Simulation summary

crystal & symmetry & theory & result \\
\hline
CaV2Ir2 & I4/mmm & r²SCAN with spin–orbit coupling & magnetic anisotropy constant 7.69 MJ/m³; magnetic anisotropy energy 2.2 meV per magnetic atom \\
Ti3Co4Ge4 & Immm & r²SCAN with spin–orbit coupling & magnetic anisotropy constant 0.17 MJ/m³; magnetic anisotropy energy 0.040 meV per magnetic atom \\
Ni12Zn3Al & P4/mmm & r²SCAN with spin–orbit coupling & magnetic anisotropy constant -0.12 MJ/m³; magnetic anisotropy energy -0.011 meV per magnetic atom \\
AlF5Mn & #15 & r²SCAN with spin–orbit coupling & magnetic anisotropy constant 0.016 MJ/m³; magnetic anisotropy energy 0.0084 meV per magnetic atom \\
CrFeV6 & #65 & r²SCAN with spin–orbit coupling & magnetic anisotropy constant 0.045 MJ/m³; magnetic anisotropy energy 0.0072 meV per magnetic atom \\
Al2CoIr2PdTi2 & #115 & r²SCAN with spin–orbit coupling & magnetic anisotropy constant -1.08 MJ/m³; magnetic anisotropy energy -0.76 meV per magnetic atom \\
Co3Ga & #194 & r²SCAN with spin–orbit coupling & magnetic anisotropy constant 3.04 MJ/m³; magnetic anisotropy energy 0.29 meV per magnetic atom; magnetic anisotropy field 6.1 T; magnetic hardness parameter 1.56; bound on the energy product 313 kJ/m³ \\
CrCu2Pd9 & #123 & r²SCAN with spin–orbit coupling & magnetic anisotropy constant -0.53 MJ/m³; magnetic anisotropy energy -0.57 meV per magnetic atom \\
Cu2NiPd5 & #55 & r²SCAN with spin–orbit coupling & magnetic anisotropy constant 0.050 MJ/m³; magnetic anisotropy energy 0.034 meV per magnetic atom \\
Al2CoFe & #123 & r²SCAN with spin–orbit coupling & magnetic anisotropy constant 0.59 MJ/m³; magnetic anisotropy energy 0.086 meV per magnetic atom \\
FeNi3Pt & #2 & r²SCAN with spin–orbit coupling & magnetic anisotropy constant 2.00 MJ/m³; magnetic anisotropy energy 0.19 meV per magnetic atom; magnetic anisotropy field 4.5 T; magnetic hardness parameter 1.43; bound on the energy product 246 kJ/m³ \\
Mo2O6W & #136 & r²SCAN with spin–orbit coupling & magnetic anisotropy constant 0.28 MJ/m³; magnetic anisotropy energy 0.094 meV per magnetic atom \\
CrIrRh2 & #123 & r²SCAN with spin–orbit coupling & magnetic anisotropy constant -2.01 MJ/m³; magnetic anisotropy energy -0.69 meV per magnetic atom \\
Ag2I6Tc & #148 & r²SCAN with spin–orbit coupling & magnetic anisotropy constant 0.13 MJ/m³; magnetic anisotropy energy 0.24 meV per magnetic atom \\
NbCr2B4 & Immm & r²SCAN with spin–orbit coupling & magnetic anisotropy constant 0.0046 MJ/m³; magnetic anisotropy energy 0.0009 meV per magnetic atom \\
Fe2MnRh9 & #123 & r²SCAN with spin–orbit coupling & magnetic anisotropy constant -0.89 MJ/m³; magnetic anisotropy energy -0.30 meV per magnetic atom \\
Cr3Ru & #123 & r²SCAN with spin–orbit coupling & magnetic anisotropy constant -2.13 MJ/m³; magnetic anisotropy energy -0.23 meV per magnetic atom \\
CoMgMn & #99 & r²SCAN with spin–orbit coupling & magnetic anisotropy constant -0.59 MJ/m³; magnetic anisotropy energy -0.081 meV per magnetic atom \\
AlCrV4 & #12 & r²SCAN with spin–orbit coupling & magnetic anisotropy constant 0.15 MJ/m³; magnetic anisotropy energy 0.016 meV per magnetic atom \\
CeFe9Si4 & #140 & r²SCAN with spin–orbit coupling & magnetic anisotropy constant 0.52 MJ/m³; magnetic anisotropy energy 0.060 meV per magnetic atom; magnetic anisotropy field 1.0 T; magnetic hardness parameter 0.64; bound on the energy product 321 kJ/m³ \\
Mn2Pt9Sn & P4/mmm & r²SCAN with spin–orbit coupling & magnetic anisotropy constant 1.47 MJ/m³; magnetic anisotropy energy 0.85 meV per magnetic atom; magnetic anisotropy field 6.1 T; magnetic hardness parameter 2.25; bound on the energy product 72 kJ/m³ \\
Fe3IrY2 & #194 & r²SCAN with spin–orbit coupling & magnetic anisotropy constant 0.34 MJ/m³; magnetic anisotropy energy 0.072 meV per magnetic atom \\
FeIr2Rh2 & #71 & r²SCAN with spin–orbit coupling & magnetic anisotropy constant 1.01 MJ/m³; magnetic anisotropy energy 0.43 meV per magnetic atom \\
Ir2Ni & #63 & r²SCAN with spin–orbit coupling & magnetic anisotropy constant 0.045 MJ/m³; magnetic anisotropy energy 0.011 meV per magnetic atom \\